Calculated properties

r²SCAN+SOC predicts that a neutral Rh vacancy defect (site 1 of 3) in Sn₃CuRh₄La₂ [#115] (30 atoms per supercell) has a DOS within ~0.4 eV of EF of 0.592 states/eV per atom.